Computed values

Compound; Symmetry; Case; Method; Result
tetragonal BaMgGe; No. 129; -; r²SCAN; "shear modulus 25 GPa; Young's modulus 60 GPa"
Cu2Te2Se; P-1; (1-11) surface; r²SCAN; workfunction 4.87 eV
cubic antiperovskite Na3OCl; -; -; r²SCAN; calculated direct band gap 2.74 eV
NbCoSi; Pnma; -; r²SCAN; "shear modulus 141 GPa; Young's modulus 353 GPa"
orthorhombic Pb4La4Th5O20; No. 63; -; r²SCAN; calculated direct band gap 2.76 eV
TlTi11Ge11TaO48; Amm2; -; r²SCAN; cell volume per atom 10.2 Å³ per atom
orthorhombic YScOSe2; No. 62; -; r²SCAN; E_form -2.71 eV atom⁻¹
tetragonal Sc3BC3; No. 123; -; r2SCAN+rVV10; magnetic moment per atom 0.00 μB per atom
orthorhombic Fe14Si4Te5; No. 65; -; r²SCAN; E_form 0.09 eV atom⁻¹
tetragonal ThNH; No. 129; (001) surface plane; r²SCAN; ionization potential 5.49 eV
Be3(PO4)2; Fdd2; -; HSE; cell volume per atom 9.9 Å³ per atom
NaTaWO6; Cc; -; HSE; magnetic moment per atom 0.00 μB per atom
cubic MnFe; No. 221; -; r²SCAN; "largest atomic magnetic moment 3.26 μB; saturation magnetization 0.00 T; Fermi-level spin polarization magnitude 0.00 %; min(E_non-FM) − EFM -123 meV per magnetic atom"
tetragonal LuIr4B4; No. 86; -; r²SCAN; cell volume per atom 12.6 Å³ per atom
monoclinic Ga8O11F2; No. 12; -; HSE; "calculated direct band gap 4.36 eV; calculated band gap with SOC 4.36 eV"
tetragonal Mg2SeF2; No. 141; (116) surface plane; r²SCAN; ionization potential 6.58 eV